Simulation summary

- amorphous In-Zn oxide (In:Zn = 1:5), O atom (bonded to 1 In and 3 Zn; 3.81 Å from the defect) at an O vacancy holding two H (charge 0; as two H on metals; the missing O was bonded to 2 In and 2 Zn; nearest metals Zn at 2.1 Å, Zn at 2.1 Å, In at 2.2 Å, In at 2.8 Å and Zn at 3.2 Å): r²SCAN (remark: not checked against measurements; a learned potential made the glass; with the core hole its sign may differ) initial-state ΔBE(O 1s) vs. the O mean in the defect-free film 0.10 eV, initial-state O 1s core-level shift (CLS) from the same atom's binding energy in the pristine structure 0.01 eV
- amorphous ternary oxide containing indium and gallium in a mole ratio of 1 to 5, O atom (bonded to 2 In and 1 Ga; 2.77 Å from the defect) at an O vacancy holding two H (charge 0; as two H on metals; the missing O was bonded to 3 Ga; nearest metals Ga at 2.0 Å, Ga at 2.1 Å, Ga at 2.5 Å, Ga at 3.4 Å and In at 3.5 Å): r²SCAN (remark: not checked against measurements; a learned potential made the glass; with the core hole its sign may differ) initial-state ΔBE(O 1s) vs. the O mean in the defect-free film -0.74 eV, initial-state O 1s core-level shift (CLS) from the same atom's binding energy in the pristine structure 0.18 eV
- amorphous ternary oxide containing indium and gallium in a mole ratio of 1 to 2, O atom (bonded to 1 In and 2 Ga; 3.17 Å from the defect) at interstitial H (charge -1; as a hydroxyl; nearest metals Ga at 2.5 Å, Ga at 2.6 Å, In at 2.9 Å, In at 3.1 Å and Ga at 3.3 Å): r²SCAN (remark: not checked against measurements; a learned potential made the glass; it may ionize in a larger cell; metals trap two of the electrons, and in HSE06 such forms are almost never as stable as charge +1; without the cell's charged background, about 0.2 eV higher per unit of positive charge; with the core hole its sign may differ) initial-state ΔBE(O 1s) vs. the O mean in the defect-free film -0.10 eV, initial-state O 1s core-level shift (CLS) from the same atom's binding energy in the pristine structure -0.13 eV
- amorphous Ga-Zn oxide (Ga:Zn = 1:5), O atom (bonded to 4 Zn; 3.32 Å from the defect) at an O vacancy (charge 0; the missing O was bonded to 1 Ga and 3 Zn; nearest metals Zn at 1.5 Å, Zn at 1.6 Å, Zn at 1.6 Å, Ga at 2.6 Å and Zn at 3.2 Å): r²SCAN (remark: not checked against measurements; a learned potential made the glass; with the core hole its sign may differ) initial-state ΔBE(O 1s) vs. the O mean in the defect-free film 0.06 eV, initial-state O 1s core-level shift (CLS) from the same atom's binding energy in the pristine structure -0.13 eV
- amorphous ternary oxide containing gallium and zinc in a mole ratio of 1 to 1, O atom (bonded to 2 Ga and 2 Zn; 2.57 Å from the defect) at an O vacancy with one H 2.5 Å away (charge -1; as H on metal; the missing O was bonded to 1 Ga and 2 Zn; the metals nearest to the vacant site are Ga at 1.6 Å, Zn at 1.7 Å, Zn at 2.2 Å, Ga at 2.9 Å and Ga at 3.3 Å): r²SCAN (remark: not checked against measurements; a learned potential made the glass; metals trap two of the electrons; without the cell's charged background, about 0.2 eV higher per unit of positive charge; with the core hole its sign may differ) initial-state ΔBE(O 1s) vs. the O mean in the defect-free film -0.30 eV, initial-state O 1s core-level shift (CLS) from the same atom's binding energy in the pristine structure 0.08 eV
- a-In–Ga–Zn–O with cation ratio In:Ga:Zn = 1:3:6, O atom (bonded to 2 Ga and 1 Zn; 3.44 Å from the defect) at interstitial H (charge -1; as H on metal; nearest metals Zn at 1.7 Å, Zn at 1.7 Å, Ga at 2.9 Å, Zn at 3.1 Å and Ga at 3.4 Å): r²SCAN (remark: not checked against measurements; a learned potential made the glass; usually not the lowest form at this charge; without the cell's charged background, about 0.2 eV higher per unit of positive charge; with the core hole its sign may differ) initial-state ΔBE(O 1s) vs. the O mean in the defect-free film 0.46 eV, initial-state O 1s core-level shift (CLS) from the same atom's binding energy in the pristine structure -0.08 eV
- a-In–Ga–Zn–O with cation ratio In:Ga:Zn = 4:1:1, O atom (bonded to 1 In, 1 Ga and 1 Zn; 3.40 Å from the defect) at an O vacancy (charge 0; the missing O was bonded to 4 In; nearest metals In at 2.0 Å, In at 2.1 Å, In at 2.5 Å, In at 2.7 Å and Ga at 3.4 Å): r²SCAN (remark: not checked against measurements; a learned potential made the glass; with the core hole its sign may differ) initial-state ΔBE(O 1s) vs. the O mean in the defect-free film -0.27 eV, initial-state O 1s core-level shift (CLS) from the same atom's binding energy in the pristine structure -0.11 eV
- a-In–Ga–Zn–O with cation ratio In:Ga:Zn = 5:1:6, O atom (bonded to 2 In and 1 Ga; to 3 In without the defect; 2.90 Å from the defect) at an O vacancy (charge +2; the missing O was bonded to 2 In and 2 Zn; nearest metals Zn at 2.2 Å, In at 2.2 Å, Zn at 2.6 Å, In at 2.6 Å and Ga at 3.3 Å): r²SCAN (remark: not checked against measurements; a learned potential made the glass; without the cell's charged background, about 0.2 eV higher per unit of positive charge; with the core hole its sign may differ) initial-state ΔBE(O 1s) vs. the O mean in the defect-free film 0.03 eV, initial-state O 1s core-level shift (CLS) from the same atom's binding energy in the pristine structure 0.55 eV
- a-In–Ga–Zn–O with cation ratio In:Ga:Zn = 2:1:2, O atom (bonded to 2 In and 2 Zn; 3.42 Å from the defect) at an O vacancy holding two H (charge 0; as two H on metals; the missing O was bonded to 3 In and 1 Zn; nearest metals In at 2.0 Å, Zn at 2.1 Å, In at 2.2 Å, In at 2.3 Å and Zn at 3.6 Å): r²SCAN (remark: not checked against measurements; a learned potential made the glass; with the core hole its sign may differ) initial-state ΔBE(O 1s) vs. the O mean in the defect-free film -0.05 eV, initial-state O 1s core-level shift (CLS) from the same atom's binding energy in the pristine structure -0.13 eV
- amorphous ternary oxide containing indium and zinc in a mole ratio of 5 to 1, O atom (bonded to 4 In; 2.88 Å from the defect) at an O vacancy holding two H (charge 0; as two H on metals; the missing O was bonded to 3 In; nearest metals In at 1.8 Å, In at 2.3 Å, In at 2.4 Å, In at 3.1 Å and In at 3.3 Å): r²SCAN (remark: not checked against measurements; a learned potential made the glass; with the core hole its sign may differ) initial-state ΔBE(O 1s) vs. the O mean in the defect-free film 0.18 eV, initial-state O 1s core-level shift (CLS) from the same atom's binding energy in the pristine structure 0.02 eV
- a-In–Ga–Zn–O with cation ratio In:Ga:Zn = 3:2:1, O atom (bonded to 2 In and 2 Zn; to 3 In and 1 Zn without the defect; 2.80 Å from the defect) at interstitial H (charge -1; as a hydroxyl; nearest metals Ga at 2.3 Å, Zn at 2.6 Å, In at 2.7 Å, Ga at 2.7 Å and Ga at 3.0 Å): r²SCAN (remark: not checked against measurements; a learned potential made the glass; it may ionize in a larger cell; metals trap two of the electrons, and in HSE06 such forms are almost never as stable as charge +1; without the cell's charged background, about 0.2 eV higher per unit of positive charge; with the core hole its sign may differ) initial-state ΔBE(O 1s) vs. the O mean in the defect-free film -0.50 eV, initial-state O 1s core-level shift (CLS) from the same atom's binding energy in the pristine structure -0.89 eV
- a-In–Ga–Zn–O with cation ratio In:Ga:Zn = 1:4:1, O atom (bonded to 1 In, 1 Ga and 1 Zn; 2.57 Å from the defect) at an O vacancy holding two H (charge 0; as two H on metals; the missing O was bonded to 1 In, 1 Ga and 1 Zn; nearest metals Ga at 1.7 Å, Zn at 2.1 Å, In at 2.3 Å, Ga at 3.3 Å and Ga at 3.7 Å): r²SCAN (remark: not checked against measurements; a learned potential made the glass; with the core hole its sign may differ) initial-state ΔBE(O 1s) vs. the O mean in the defect-free film -0.43 eV, initial-state O 1s core-level shift (CLS) from the same atom's binding energy in the pristine structure -0.28 eV
- amorphous ternary oxide containing indium and gallium in a mole ratio of 2 to 1, O atom (bonded to 3 In; 3.74 Å from the defect) at interstitial H (charge +1; as a hydroxyl; nearest metals In at 2.3 Å, Ga at 2.4 Å, Ga at 2.7 Å, In at 3.0 Å and In at 3.2 Å): r²SCAN (remark: not checked against measurements; a learned potential made the glass; without the cell's charged background, about 0.2 eV higher per unit of positive charge; with the core hole its sign may differ) initial-state ΔBE(O 1s) vs. the O mean in the defect-free film -0.51 eV, initial-state O 1s core-level shift (CLS) from the same atom's binding energy in the pristine structure 0.15 eV
- a-In–Ga–Zn–O with cation ratio In:Ga:Zn = 1:1:4, O atom (bonded to 1 In, 1 Ga and 1 Zn; to 1 In, 1 Ga and 2 Zn without the defect; 1.84 Å from the defect) at interstitial H (charge +1; as a hydroxyl; nearest metals Zn at 2.4 Å, Ga at 2.4 Å, Zn at 2.6 Å, In at 2.7 Å and Ga at 3.3 Å): r²SCAN (remark: not checked against measurements; a learned potential made the glass; includes a lasting rearrangement of the glass; without the cell's charged background, about 0.2 eV higher per unit of positive charge; with the core hole its sign may differ) initial-state ΔBE(O 1s) vs. the O mean in the defect-free film 0.10 eV, initial-state O 1s core-level shift (CLS) from the same atom's binding energy in the pristine structure -0.37 eV
- amorphous ternary oxide containing indium and zinc in a mole ratio of 1 to 1, O atom (bonded to 3 In and 1 Zn; 3.98 Å from the defect) at an O vacancy (charge +2; the missing O was bonded to 1 In and 2 Zn; nearest metals Zn at 2.0 Å, In at 2.1 Å, Zn at 2.4 Å, Zn at 3.4 Å and Zn at 3.4 Å): r²SCAN (remark: not checked against measurements; a learned potential made the glass; includes a lasting rearrangement of the glass; without the cell's charged background, about 0.2 eV higher per unit of positive charge; with the core hole its sign may differ) initial-state ΔBE(O 1s) vs. the O mean in the defect-free film 0.01 eV, initial-state O 1s core-level shift (CLS) from the same atom's binding energy in the pristine structure 0.09 eV
- amorphous ternary oxide containing indium and zinc in a mole ratio of 2 to 1, O atom (bonded to 3 In and 1 Zn; 3.75 Å from the defect) at an O vacancy with one H 2.8 Å away (charge -1; as H on metal; the missing O was bonded to 3 In; the metals nearest to the vacant site are In at 1.4 Å, Zn at 2.0 Å, Zn at 2.4 Å, In at 2.5 Å and Zn at 3.2 Å): r²SCAN (remark: not checked against measurements; a learned potential made the glass; the structure isn't a minimum in HSE06; it may ionize in a larger cell; metals trap two of the electrons, and in HSE06 such forms are almost never as stable as charge +1; without the cell's charged background, about 0.2 eV higher per unit of positive charge; with the core hole its sign may differ) initial-state ΔBE(O 1s) vs. the O mean in the defect-free film -0.13 eV, initial-state O 1s core-level shift (CLS) from the same atom's binding energy in the pristine structure -0.14 eV
- amorphous In-Ga-Zn oxide (In:Ga:Zn = 2:3:1), O atom (bonded to 1 In and 2 Ga; to 1 In, 2 Ga and 1 Zn without the defect; 3.34 Å from the defect) at interstitial H (charge -1; as a hydroxyl; nearest metals In at 2.6 Å, In at 2.7 Å, In at 2.7 Å, In at 2.8 Å and In at 2.9 Å): r²SCAN (remark: not checked against measurements; a learned potential made the glass; it may ionize in a larger cell; metals trap two of the electrons, and in HSE06 such forms are almost never as stable as charge +1; includes a lasting rearrangement of the glass; without the cell's charged background, about 0.2 eV higher per unit of positive charge; with the core hole its sign may differ) initial-state ΔBE(O 1s) vs. the O mean in the defect-free film -0.32 eV, initial-state O 1s core-level shift (CLS) from the same atom's binding energy in the pristine structure -0.63 eV
- amorphous InGaZnO4 of low density (4.75 g/cm³), O atom (bonded to 2 Ga and 1 Zn; 3.59 Å from the defect) at interstitial H (charge -1; as a hydroxyl; nearest metals Zn at 2.6 Å, Zn at 2.7 Å, In at 3.0 Å, Ga at 3.5 Å and In at 3.8 Å): r²SCAN (remark: not checked against measurements; a learned potential made the glass; the structure isn't a minimum in HSE06; metals trap two of the electrons, and in HSE06 such forms are almost never as stable as charge +1; includes a lasting rearrangement of the glass; without the cell's charged background, about 0.2 eV higher per unit of positive charge; with the core hole its sign may differ) initial-state ΔBE(O 1s) vs. the O mean in the defect-free film 0.14 eV, initial-state O 1s core-level shift (CLS) from the same atom's binding energy in the pristine structure -0.07 eV
- amorphous In-Ga-Zn oxide (In:Ga:Zn = 1:1:2), O atom (bonded to 1 Ga and 2 Zn; 2.43 Å from the defect) at interstitial H (charge +1; as a hydroxyl; nearest metals In at 2.7 Å, In at 2.8 Å, Zn at 2.9 Å, Zn at 2.9 Å and Ga at 3.1 Å): r²SCAN (remark: not checked against measurements; a learned potential made the glass; without the cell's charged background, about 0.2 eV higher per unit of positive charge; with the core hole its sign may differ) initial-state ΔBE(O 1s) vs. the O mean in the defect-free film -0.18 eV, initial-state O 1s core-level shift (CLS) from the same atom's binding energy in the pristine structure 0.09 eV
- amorphous ternary oxide containing indium and gallium in a mole ratio of 3 to 1, O atom (bonded to 1 In and 2 Ga; 3.21 Å from the defect) at an O vacancy (charge 0; the missing O was bonded to 2 In and 2 Ga; nearest metals Ga at 1.7 Å, In at 2.3 Å, Ga at 2.4 Å, In at 2.5 Å and Ga at 3.5 Å): r²SCAN (remark: not checked against measurements; a learned potential made the glass; the structure isn't a minimum in HSE06; it may ionize in a larger cell; with the core hole its sign may differ) initial-state ΔBE(O 1s) vs. the O mean in the defect-free film -0.09 eV, initial-state O 1s core-level shift (CLS) from the same atom's binding energy in the pristine structure -0.19 eV
- glassy In2O3, O atom (bonded to 4 In; 3.42 Å from the defect) at interstitial H (charge +1; as a hydroxyl; nearest metals In at 2.6 Å, In at 2.6 Å, In at 2.6 Å, In at 2.7 Å and In at 2.8 Å): r²SCAN (remark: not checked against measurements; a learned potential made the glass; without the cell's charged background, about 0.2 eV higher per unit of positive charge; with the core hole its sign may differ) initial-state ΔBE(O 1s) vs. the O mean in the defect-free film 0.69 eV, initial-state O 1s core-level shift (CLS) from the same atom's binding energy in the pristine structure 0.15 eV
- amorphous Ga-Zn oxide (Ga:Zn = 5:1), O atom (of a hydroxyl; neighbours Ga at 2.06 Å (which has 6 O), Zn at 2.07 Å (4 O), Ga at 2.25 Å (5 O); H at 0.971 Å; 0.97 Å from the defect) at interstitial H (charge +1; as a hydroxyl; nearest metals Ga at 2.3 Å, Zn at 2.3 Å, Ga at 2.6 Å, Ga at 2.7 Å and Ga at 2.8 Å): r²SCAN (remark: not checked against measurements; a learned potential made the glass; includes a lasting rearrangement of the glass; without the cell's charged background, about 0.2 eV higher per unit of positive charge; with the core hole its sign may differ) initial-state ΔBE(O 1s) vs. the O mean in the defect-free film 0.65 eV, initial-state O 1s core-level shift (CLS) from the same atom's binding energy in the pristine structure 1.25 eV
- a-In–Ga–Zn–O with cation ratio In:Ga:Zn = 2:1:3, O atom (bonded to 4 Zn; 3.21 Å from the defect) at an O vacancy holding one H (charge -1; as H on metal; the missing O was bonded to 3 In and 1 Zn; nearest metals In at 2.0 Å, In at 2.1 Å, Zn at 2.4 Å, Zn at 3.2 Å and Zn at 3.2 Å): r²SCAN (remark: not checked against measurements; a learned potential made the glass; it may ionize in a larger cell; metals trap two of the electrons, and in HSE06 such forms are almost never as stable as charge +1; includes a lasting rearrangement of the glass; without the cell's charged background, about 0.2 eV higher per unit of positive charge; with the core hole its sign may differ) initial-state ΔBE(O 1s) vs. the O mean in the defect-free film 0.01 eV, initial-state O 1s core-level shift (CLS) from the same atom's binding energy in the pristine structure 0.06 eV
- a-In–Ga–Zn–O with cation ratio In:Ga:Zn = 10:1:1, O atom (neighbours In at 2.07 Å (which has 5 O), In at 2.12 Å (5 O), In at 2.18 Å (6 O), In at 2.22 Å (6 O)), sample 6, generated by quenching, no defect introduced: r²SCAN (remark: not checked against measurements; a learned potential made the glass) initial-state ΔBE(O 1s) vs. the O mean in the defect-free film 0.06 eV